Computed values

According to PBEsol on HSE06 geometries, the O-Hf pair (O_i–Hf_La) in hexagonal lanthanum sesquioxide (space group P-3m1) (charge +2, spin 1/2, about C1 symmetry, nucleus: La with 7 O at 2.35 to 2.75 Å, 2.75 Å from the atom with the most spin) (remark: the isotropic part lacks core polarization) has a ¹³⁹La Fermi contact hyperfine coupling of -20.2 MHz and an axial component T of the ¹³⁹La A-tensor (A∥ = a_iso + 2T) of -1.14 MHz.